Calculated properties

1. monoclinic GaBa2Ge [#11]: r²SCAN average QTAIM atomic volume of Ba 32.5 Å³, average QTAIM atomic volume of Ga 34.3 Å³, average QTAIM atomic volume of Ge 38.1 Å³
2. AuF [I41/amd]: r2SCAN shifted to the HSE06 gap calculated onset–gap separation (E_onset − E_gap) 0.46 eV, photon energy at which the direct absorption coefficient reaches 10 μm⁻¹ 3.22 eV, direct contribution to the absorption coefficient at 589 nm 1.1 per μm, maximum theoretical PV efficiency for a 0.5-micrometer-thick absorber (direct absorption only) 17.8 %
3. CrNi2B4 [Immm]: r²SCAN partial DOS of Cr 3d states at EF per eV and Cr atom 0.58, partial DOS of Ni 3d states at EF per eV and Ni atom 0.52, partial DOS of B 2p states at EF per eV and B atom 0.14
4. orthorhombic CuRhZr [#44]: r²SCAN real permittivity ε′ at 633 nm 9.7, imaginary dielectric function ε2(633 nm) 16
5. CuZn2(PO4)2 [P-1]: r²SCAN mean atomic volume 11 Å^3/atom
6. cubic PbCdNa2 [#216]: r²SCAN formation enthalpy -0.2 eV per atom
7. monoclinic Cu2Sr3Ba [#12]: r2SCAN+rVV10 (remark: metallic, and in good metals electrons carry most of the heat) Pugh's ratio B/G 1.55, longitudinal sound velocity 2.76 km/s, vt 1.63 km/s, average acoustic velocity 1.80 km/s, TD 158 K, κ_min 0.29 W/(m·K)
8. monoclinic LaLiK2Br6 [#14]: r2SCAN+rVV10 average QTAIM atomic volume of K 21.9 Å³, average QTAIM atomic volume of Li 4.0 Å³, average QTAIM atomic volume of La 21.4 Å³, average QTAIM atomic volume of Br 41.5 Å³